{"formula": "a free-standing (101) film of 4 cation layers cut from polar orthorhombic (Pca21) HfO2", "case": "polar axis c, with 1 × (OH⁻ added on the positive face and H⁺ added on the negative face) per 36 Å² cell", "xc": "r²SCAN+rVV10", "remark": "not checked against measurements; sensitive to the arrangement of H", "electron potential energy in vacuum outside the positive polar surface minus that outside the negative one [eV]": -0.13, "ionisation potential shift relative to the clean slab (measured from the bulk valence band maximum, averaged over the two faces) [eV]": 0.02}
{"formula": "reaction cyclo[CCHCHCHCH]* → CHCHCHCCH* on Si-terminated MnP-type RhSi(011) (axes b < a < c)", "xc": "harmonic transition-state theory on optB88-vdW//rev-vdW-DF2", "remark": "the same calculation in rev-vdW-DF2 missed its lab check on barriers", "lg(k_fwd/s⁻¹) at 200 °C": -1.6, "lg(k_fwd/s⁻¹) at 300 °C": 0.9, "lg(k_fwd/s⁻¹) at 400 °C": 2.7, "log10 of the reverse rate coefficient in s⁻¹ at 300 °C": 6.5}
{"formula": "NiAl", "sg": "Pm-3m", "case": "in tension along [111], other stresses relaxed", "xc": "r²SCAN", "remark": "past the first instability in r2SCAN", "tensile stress (true) at 15% extension [GPa]": 24.1, "tensile stress (true) at 17.5% extension [GPa]": 25.0, "tensile stress (true) at 20% extension [GPa]": 25.5, "tensile stress (true) at 22.5% extension [GPa]": 25.8, "tensile stress (true) at 25% extension [GPa]": 25.9, "tensile stress (true) at 27.5% extension [GPa]": 25.7}
{"formula": "EDA-assisted Si–Si hydrolysis step in aqueous silicon etching (cluster model Si(SiH3)2(OH)-SiH3)", "case": "3 further explicit waters, etchant at 1 mol/L, associative path", "xc": "ωB97M-V/C-PCM//B3LYP-D4", "remark": "this method missed its lab check; the change with temperature is unreliable", "decadic logarithm of the Eyring–Polanyi rate per bond in s⁻¹ at 80 °C with etchant at 1 mol dm⁻³": 4.0}
{"formula": "fluorinated α-Al2O3(0001) with 15.3 F/nm²", "case": "ligand transfer F* + Si(CH3)4 → CH3* + SiF(CH3)3, which hands CH3 to a top Al atom (originally bonded to 3 O and 3 F), 1.37 nm² cell", "xc": "r²SCAN+rVV10", "QTAIM charge of the reacting Al atom in the transition state [e]": 2.58, "QTAIM charge of the reacting F atom in the transition state [e]": -0.89, "QTAIM charge of the reacting Si atom in the transition state [e]": 2.83, "QTAIM charge of the reacting C atom in the transition state [e]": -0.80}
{"formula": "an isolated pair of neutral V and Rb atoms", "case": "lowest electronic state found, the interaction energy over the bare nuclei's repulsion", "xc": "scalar-relativistic r²SCAN", "remark": "not checked against measurements", "φ(r = 0.25 Å)": 0.183, "φ(r = 0.3 Å)": 0.145, "φ(r = 0.35 Å)": 0.116, "φ(r = 0.4 Å)": 0.0908, "φ(r = 0.45 Å)": 0.0722, "φ(r = 0.5 Å)": 0.0587}
{"formula": "TiO2 in the rutile structure with Bi on 2 of the Ti sites and 1 O site left vacant in 12 formula units", "case": "lowest arrangement found, stress-free, space group P1", "xc": "LDA", "remark": "not checked against measurements; the rutile cell is partly reconstructed; the rutile cell can't hold a distortion that may lower it", "calculated band gap [eV]": 2.11}
{"formula": "clean Co(0001) surface", "case": "bis(ethylcyclopentadienyl)ruthenium adsorbed on a full inhibitor layer of acetylacetone (enol) (bound by Hacac → C5H7O2* + ½ H2; 2.7 per nm²), 1.47 nm² cell", "xc": "optB88-vdW//r²SCAN+rVV10", "remark": "not checked against measurements", "molecular adsorption energy (negative if bound) [eV]": -0.95}
{"formula": "Ti3B4", "sg": "Immm", "xc": "RPBE//rev-vdW-DF2", "remark": "not checked against measurements", "harmonic formation free energy at 200 °C [eV/atom]": -0.904, "harmonic formation free energy at 300 °C [eV/atom]": -0.899, "harmonic formation free energy at 400 °C [eV/atom]": -0.895}
{"formula": "surface reaction CHNH2_ads → CHNH_ads + H_ads on single-crystal Mo(321)", "xc": "rev-vdW-DF2", "remark": "this method missed its lab check", "activation energy (Ea) relative to the adsorbed reactant state [eV]": 0.77}
{"formula": "a free-standing (111) film of 5 cation layers cut from polar orthorhombic (Pca21) ZrO2", "case": "polar axis c, with 1 × (O replaced by N on the positive face and O replaced by F on the negative face) per 46 Å² cell", "xc": "r²SCAN+rVV10", "remark": "not checked against measurements", "cation interlayer relaxation Δd_1,2 vs. bulk (counted from the P+ surface) [%]": -1.1, "cation interlayer relaxation Δd_2,3 vs. bulk (counted from the P+ surface) [%]": 0.1, "cation interlayer relaxation Δd_3,4 vs. bulk (counted from the P+ surface) [%]": 0.2, "cation interlayer relaxation Δd_4,5 vs. bulk (counted from the P+ surface) [%]": -0.4}
{"formula": "Al-doped polar orthorhombic ZrO2 (Pca2₁) with Al on 6.25% of cation sites and charge-compensating vacancies on 1.56% of O sites", "case": "(001) film at -3% biaxial strain, one quasi-random Zr30Al2O63 cell, uniform polarization reversal with oxygen crossing the cation planes, through Pbcm", "xc": "HSE06 on r²SCAN+rVV10 geometries", "calculated band gap (at the transition state) [eV]": 4.96}
{"formula": "In-Ga-Zn oxide (amorphous, 1:2:1 metal atomic ratio)", "case": "In atom (neighbours O at 2.07, 2.22, 2.25, 2.26 and 2.31 Å; H at 1.88 Å; nearest metal Ga at 2.97 Å; 1.88 Å from the defect) at an O vacancy holding one H (charge -1; as H on metal; the missing O was bonded to 2 In and 1 Ga; nearest metals Ga at 1.6 Å, In at 1.9 Å, In at 2.3 Å, In at 3.2 Å and Zn at 3.3 Å)", "xc": "r²SCAN", "remark": "not checked against measurements; a learned potential made the glass; metals trap two of the electrons, and in HSE06 such forms are almost never as stable as charge +1; without the cell's charged background, about 0.2 eV higher per unit of positive charge; with the core hole its sign may differ", "initial-state contribution to the In 1s binding energy shift from the average over In atoms in the defect-free film [eV]": 0.27, "defect-induced initial-state shift in the In 1s binding energy of the same atom [eV]": -0.08}
{"formula": "(0001) surface of β-Si3N4 covered with 6.0 F/nm² and 6.0 NH/nm²", "case": "ligand transfer F* + Sn(acac)2 → acac* + SnF(acac), which hands acac to a top Si atom (originally bonded to 3 N and 1 F), 1.50 nm² cell", "xc": "ωB97M-V//r²SCAN+rVV10", "remark": "r2SCAN+rVV10 missed its lab check on barriers; a lower path may exist", "Ea from the adsorbed state [eV]": 1.91, "energy of the transition state relative to the isolated reactants [eV]": 1.12, "transition-state energy relative to the adsorbed products [eV]": 1.59, "largest cumulative energy rise from any state to a later one on the reaction and desorption pathway [eV]": 1.91}
{"formula": "glassy Al2SiO5", "case": "reaction Si-O + H2O → Si-OH + H-O of one molecule with one Si-O bond, mean over 3 typical bonds", "xc": "r²SCAN on r²SCAN+rVV10 geometries", "remark": "the same calculation in r2SCAN+rVV10 missed its lab check on reaction energies; a learned potential made the glass; the search is unsure in glasses with a metal; at some sites the attacked bond doesn't fully break", "energy change on reaction, starting from the free gas and the gas-free glass (negative when favoured) [eV]": 0.88}
{"formula": "hexagonal TaSi2", "sg": "P6222", "case": "Mn substitutional on Si, rich limits set by the pure elements or spontaneous vacancies, ignoring other compounds", "xc": "r²SCAN", "remark": "not checked against measurements", "heat of solution of bulk manganese at the Ta-rich limit [eV]": 0.14, "heat of solution of bulk manganese at the Si-rich limit [eV]": 0.83}
{"formula": "cubic NiSi2", "sg": "Fm-3m", "case": "Pt interstitial", "xc": "RPBE + defect scattering theory", "remark": "not checked against measurements; the real crystal may never be dilute in its defects", "residual resistivity increase per at.% of defects, dilute limit [μΩ cm per at.%]": 21.3}
{"formula": "Si", "case": "substitutional Pt impurity complexed with a C interstitial, charge -1, spin 1/2, about Cs symmetry, nucleus: Si with 4 Si at 2.33 to 2.37 Å, 3.29 Å from the atom with the most spin, mean of 2 alike", "xc": "r²SCAN on HSE06 geometries", "∫(ρ↑ − ρ↓) dV over the atom's Voronoi cell [electrons]": 0.041}
{"formula": "ligand redistribution Pt(CH2CHCH2)2(g) + AlCl3(g) → Pt(CH2CHCH2)Cl(g) + Al(CH2CHCH2)Cl2(g)", "xc": "PBE0-D3(BJ)//ωB97X-D3(BJ)", "remark": "not checked against measurements", "enthalpy change of the reaction at 298 K [kJ/mol]": 112.1}
{"formula": "the aqueous cleavage of the Si-N bond of SiF3-NHSiH3 (a cluster model of silicon nitride) by F⁻", "case": "1 further explicit water, etchant at 1 mol/L, an alternative to the lowest path found, associative path", "xc": "LC-ωPBE-D3(BJ)/SMD//B3LYP-D4", "remark": "this method missed its lab check; with so few waters the separated reactants lie too high, so the etchant seems too reactive; ωB97M-V's Si-N barriers are far below those from measured etch rates", "free energy of activation ΔG_act (25 °C, max. rise from reactants or any prior minimum) [kJ/mol]": 84.9}
{"formula": "[CoF(OH)(H2O)4] dissolved in water", "case": "octahedral, quartet", "xc": "B3LYP-D4/C-PCM with no outer waters", "highest normal-mode frequency (harmonic) [cm^-1]": 3837}
{"formula": "gas-phase DEA reaction TiCl3(OH) + e⁻ → TiCl2(OH)⁻ + Cl", "xc": "r²SCAN-D4//ωB97X-D3(BJ)", "remark": "not checked against measurements; a structure keeps a stray imaginary mode", "Eth (thermochemical, 0 K) [eV]": 3.03}
{"formula": "gaseous CH3C(CH)(CH3)2", "xc": "ωB97M-V//ωB97X-D3(BJ)", "remark": "not checked against measurements; a ground state's spin is unsure", "adiabatic ionization energy (AIE) including structural rearrangement of the cation [eV]": 5.03}
{"formula": "perovskite-phase YScO3", "case": "stress-free, space group Pnma, pseudocubic axes a ≤ b ≤ c", "xc": "r²SCAN+rVV10", "remark": "not checked against measurements; from finite fields, so perhaps 2-3% low", "ε∞,aa": 4.43, "electronic dielectric constant ε∞ along b": 4.43, "optical permittivity ε∞ along c": 4.20}
{"formula": "aqueous-phase Si–Si bond scission in the SiH(SiH3)2-SiH3 cluster model of Si through acid hydrolysis by H3O⁺", "case": "3 further explicit waters, etchant at 1 mol/L, direct path with no adduct", "xc": "LC-ωPBE-D3(BJ)/SMD//B3LYP-D4", "remark": "this method missed its lab check; the change with temperature is unreliable; probably too high, as the hydronium must stay beside the bond", "decadic logarithm of the Eyring–Polanyi rate per bond in s⁻¹ at 80 °C with etchant at 1 mol dm⁻³": -18.2, "decadic logarithm of the Eyring–Polanyi rate per bond in s⁻¹ at 160 °C with etchant at 1 mol dm⁻³": -14.3}
{"formula": "amorphous InGaZnO4 of low density (5.53 g/cm³)", "case": "O atom (bonded to 1 In and 2 Ga; 3.01 Å from the defect) at an O vacancy (charge +2; the missing O was bonded to 1 In, 1 Ga and 1 Zn; nearest metals Ga at 2.0 Å, Zn at 2.1 Å, In at 2.3 Å, Ga at 2.6 Å and Ga at 3.3 Å)", "xc": "LAK on r²SCAN geometries", "remark": "such values missed their lab check; a learned potential made the glass; includes a lasting rearrangement of the glass", "¹⁷O QCC (C_Q) [MHz]": 5.60}
{"formula": "In-Ga-Zn oxide (amorphous, 4:1:1 metal atomic ratio)", "case": "O atom (bonded to 2 In and 1 Zn; 3.72 Å from the defect) at an O vacancy holding two H (charge +2; as one H on metal and a hydroxyl; the missing O was bonded to 3 In and 1 Zn; nearest metals Zn at 1.9 Å, In at 2.1 Å, In at 2.2 Å, In at 2.4 Å and In at 3.6 Å)", "xc": "LAK on r²SCAN geometries", "remark": "such values missed their lab check; a learned potential made the glass", "¹⁷O QCC (C_Q) [MHz]": 4.00}
{"formula": "GaAs", "case": "B substitutional on Ga complexed with the As vacancy, charge +1, atom: As with 1 B at 2.05 Å and 3 Ga at 2.51 to 2.52 Å, 2.1 Å from the defect", "xc": "PBEsol ΔSCF on r²SCAN geometries", "remark": "such values missed their lab check; one k-point can split like atoms by about 0.3 eV", "ΔEB(As 3d) relative to the perfect crystal [eV]": 0.47}
{"formula": "Lu-doped polar orthorhombic HfO2 (Pca2₁) with Lu on 6.25% of cation sites and charge-compensating vacancies on 1.56% of O sites", "case": "stress-free, one quasi-random Hf30Lu2O63 cell, single domain, axis 1 the long one and 3 along the polarization as counted from fluorite", "xc": "GGA-PBEsol", "remark": "not checked against measurements", "piezo coefficient d33 [pm/V]": -1.9, "piezo coefficient d31 [pm/V]": -2.1, "piezo coefficient d32 [pm/V]": -1.9, "piezo coefficient d15 [pm/V]": -2.2, "piezo coefficient d24 [pm/V]": 7.6, "d33,f (clamped film, along c) [pm/V]": -3.18}
{"formula": "gaseous Nb(NH2)", "case": "name: amidoniobium", "xc": "CCSD(T)//ωB97X-D3(BJ)", "remark": "not checked against measurements", "ionization energy without geometry relaxation [eV]": 6.63, "AIE [eV]": 6.62, "VEA [eV]": 0.70, "EA_ad [eV]": 0.73, "vertical detachment energy (VDE) of the anion [eV]": 0.73}
{"formula": "surface reaction MoNI2(ads) → MoI2(ads) + N(ads) on the Mo/N termination of β-Mo2N(001)", "xc": "rev-vdW-DF2", "remark": "this method missed its lab check; only an estimate, as no saddle converged", "activation energy (Ea) relative to the adsorbed reactant state [eV]": 1.19}
{"formula": "SiI2N(CH3)2 adsorbed on the silicon-terminated (021) face of the C49 polymorph of TiSi2 (a axis shortest, b axis longest)", "xc": "optB88-vdW//rev-vdW-DF2", "remark": "the same calculation in rev-vdW-DF2 missed its lab check; some starts fell apart, so it may be short-lived", "ΔEf (references: CH4(g), NH3(g), SiH4(g), HI(g), H2(g)) [eV]": -1.51}